Computed values

Formula; Space group; Case; Theory; Remark; Result
Pb3CdS2Se2; R-3m; (11-20) surface, 10.4 Å film; PET-MAD-S 1.6 (machine-learned potential); -; γ_surf 0.38 J/m²
Cu2HfS3; P21/m; (100) surface, 12.1 Å film; hybrid DFT (HSE06); -; γ_surf 0.26 J/m²
LaIrRhSnP; P4/nmm; -; r²SCAN+SOC; -; formation energy per atom -0.96 eV per atom
Cd₂OS; Cmc2₁; (110) surface, 10.5 Å thick film; MS-B86bl; doubtful: the cells may differ in a second way, such as a distortion that only some of them made, so their differences needn't come from the stated change; ionization potential (IP) 5.47 eV